First-principles data

Task: estimate the r²SCAN+rVV10 result for PbSn$_{2}$GeTe$_{4}$ (Cm).
Answer: average volume per atom 31.4 A^3/atom

Task: estimate the HSE06, on the structure from r²SCAN+U result for Na$_{3}$CaFe$_{2}$(PO$_{4}$)$_{3}$ (C2/c).
Answer: electronic contribution to the dielectric constant 2.68

Task: estimate the hybrid DFT (HSE06) result for CuPt-ordered Ga$_{0.5}$Al$_{0.5}$As (R3m).
Answer: magnetic moment per atom 0.00 μ_B/atom

Task: estimate the derived from G0W0 from r²SCAN result for PdRe$_{2}$O$_{8}$ (C222$_{1}$).
Answer: theoretical smallest direct gap from G₀W₀, neglecting the electron–hole interaction 3.26 eV

Q: What does hybrid DFT (HSE06) give for BiAl3S3 (No. 160)?
A: The theoretical VBM–CBM gap is 1.69 eV.

Task: estimate the r²SCAN+rVV10 result for Li$_{5}$SrMgBi$_{2}$Sb (R3m).
Answer: average volume per atom 23.0 A^3/atom

Task: estimate the DFT (r2SCAN) result for NdCrS$_{3}$ (Pnma).
Answer: electron density-of-states effective mass 0.53 mₑ, hole density-of-states effective mass 0.72 mₑ, closest approach in energy of the next band to the lowest conduction band in the vicinity of the CBM 0.40 eV, effective electron mass m$_{n}$* in the direction of lowest mass 0.36 mₑ, electron effective mass in the heaviest direction 0.82 mₑ and splitting between the spin-up and spin-down conduction band minima 0.00 eV

Task: estimate the r²SCAN+rVV10 result for Ge$_{2}$SiI$_{6}$ (R-3).
Answer: theoretical VBM–CBM gap 1.94 eV